Calculated properties

| Crystal | Space group | Theory | Result |
|---|---|---|---|
| Be2CaN2 | P4/mbm | r2SCAN meta-GGA | density 2.69 g/cm3; signed distance to the hull of all other phases (positive above) 21 meV/atom; E_coh per atom 5.10 eV atom⁻¹ |
| Th2AlGeTe2 | Immm | r2SCAN meta-GGA | density 8.20 g/cm3; E_coh per atom 4.98 eV atom⁻¹; total density of states (TDOS) at E_F 0.41 per eV per atom |
| Ca2Ge3O8 | R-3c | r2SCAN meta-GGA | density 4.63 g/cm3; signed distance to the hull of all other phases (positive above) 81 meV/atom; E_coh per atom 5.26 eV atom⁻¹ |
| Zr6Pb2C3Bi4 | C2/m | r2SCAN meta-GGA | density 8.70 g/cm3; E_coh per atom 5.41 eV atom⁻¹; total density of states (TDOS) at E_F 0.238 per eV per atom |
| Mg4KAs3 | P4/mmm | r2SCAN meta-GGA | density 2.94 g/cm3; signed distance to the hull of all other phases (positive above) 25 meV/atom; E_coh per atom 2.83 eV atom⁻¹ |
| 1T-VS2 | - | r2SCAN meta-GGA | density 3.45 g/cm3; E_coh per atom 4.54 eV atom⁻¹; total density of states (TDOS) at E_F 0.13 per eV per atom |
| SnGa2CdN4 | I-4 | r2SCAN meta-GGA | density 6.67 g/cm3; signed distance to the hull of all other phases (positive above) 111 meV/atom; E_coh per atom 3.86 eV atom⁻¹ |
| Si15C13O4 | I-4m2 | r2SCAN+rVV10 | density 3.29 g/cm3; signed distance to the hull of all other phases (positive above) 76 meV/atom; E_coh per atom 6.50 eV atom⁻¹ |